Calculations on the (110) surface of MnRh (Pm-3m) (8.5 Å film) with PBEsol yield an avg. NN distance rNN of 2.535 angstrom, a slab thickness between the outermost nuclei of 6.467 angstrom and a minimum interatomic distance of 2.482 angstrom.
With PET-OMat-S (machine-learned potential), we obtain for Cd2HgS2Se (P3m1, No. 156) a C44 of 13.57 GPa.